Computed values

With r2SCAN molecular dynamics, we obtain for one impact of a neutral 50 eV Ar atom on Si(100)-(2×1), with one F on each dimer atom (incident along the normal, aimed at a point 0.1 Å from the middle of the widest gap between the top atoms, on a line that passes 1.89 Å from Si 1.2 Å below the top and 0.15 Å from Si 2.5 Å below the top, slab at 0 K) (remark: not checked against measurements; the slab is thin for this impact; one trajectory, not a mean) a kinetic energy of the Si ejected from the back of 23.63 eV and an exit angle of the Si ejected from the back (from the normal) of 10 degrees.